Simulation summary

We ran r2SCAN on Mg3In28CrN32 in P3m1 (remark: without LO-TO splitting) and found that its highest-frequency Γ mode without LO–TO splitting is 809 cm-1. When Lu2MgGeO6 in P21/c is calculated with HSE06 (remark: without LO-TO splitting), the highest-frequency Γ mode without LO–TO splitting is 699 cm-1. We ran r2SCAN on Pb$_2$ZnSi$_2$O$_7$ in Fddd, #70 (remark: without LO-TO splitting) and found that its highest-frequency Γ mode without LO–TO splitting is 1031 cm-1. We ran HSE06 on Mg$_3$Al$_4$O$_9$ in P$\bar{1}$, #2 (remark: without LO-TO splitting) and found that its highest-frequency Γ mode without LO–TO splitting is 816 cm-1. When ordered NdGa$_{0.5}$Al$_{0.5}$O$_3$ in P2$_1$/c, #14 is calculated with HSE06 (remark: without LO-TO splitting), the highest-frequency Γ mode without LO–TO splitting is 734 cm-1. When MgHfTa$_2$O$_8$ in C2/c, #15 is calculated with HSE06 (remark: without LO-TO splitting), the highest-frequency Γ mode without LO–TO splitting is 863 cm-1. We ran r2SCAN on yttrium zirconate (Y$_2$Zr$_2$O$_7$) in Fd$\bar{3}$m, #227 (remark: without LO-TO splitting) and found that its highest-frequency Γ mode without LO–TO splitting is 778 cm-1. We ran r2SCAN on Er2SiO5 in P21/c (remark: without LO-TO splitting) and found that its highest-frequency Γ mode without LO–TO splitting is 1047 cm-1. When thulium hafnate (Tm$_2$Hf$_2$O$_7$) in P1, #1 is calculated with HSE06 (remark: without LO-TO splitting), the highest-frequency Γ mode without LO–TO splitting is 815 cm-1. When Ga$_2$ZrO$_5$ in Cmcm, #63 is calculated with r2SCAN (remark: without LO-TO splitting), the highest-frequency Γ mode without LO–TO splitting is 798 cm-1. When Sc$_2$HfO$_5$ in P$\bar{1}$, #2 is calculated with r2SCAN (remark: without LO-TO splitting), the highest-frequency Γ mode without LO–TO splitting is 737 cm-1. We ran HSE06 on Lu$_2$ScAlO$_6$ in P2$_1$/c, #14 (remark: without LO-TO splitting) and found that its highest-frequency Γ mode without LO–TO splitting is 699 cm-1.